Simulation summary

Formula	Space group	System	Theory	Density of states within about 0.4 eV of the Fermi level [states/eV per atom]
Cu11In9	P2/m	-	r2SCAN+SOC	0.243
Mg2YSi2	P4/mmm	neutral silicon-on-magnesium antisite defect (Si_Mg) (site 2 of 2), 30-atom cell	HSEsol	0.303
Ti5ZnAl4	P4/mmm	neutral titanium-site vacancy (V_Ti) (site 1 of 3), 40-atom cell	r²SCAN	0.813
YZr3N4	Cmmm	-	r²SCAN	0.279